Computed values

crystal  case  functional  remark  log10 of the rate constant of crossing the barrier in s⁻¹ (from the adsorbed state, 100 °C)  log10 of the rate constant of crossing the barrier in s⁻¹ (from the adsorbed state, 200 °C)  log10 of the rate constant of crossing the barrier in s⁻¹ (from the adsorbed state, 300 °C)  log10 of the rate constant of crossing the barrier in s⁻¹ (from the adsorbed state, 400 °C)
(101) face of α-cristobalite (SiO2) bearing 4.9 single silanols (≡Si–OH) per square nanometre  reaction O-GaMe2* + MeNH2 → O-GaMe(NHMe)* + CH4 (co-reactant's ligand exchange; following O-H* + GaMe3 → O-GaMe2* + CH4; the grafted Ga is bonded to one O and one OH of the surface), 1.63 nm² cell  transition-state theory on HSE06-D3(BJ)//r2SCAN+rVV10 with a ωB97M-V cluster correction  r2SCAN+rVV10 missed its lab check on barriers  -6.4  -2.5  0.1  1.8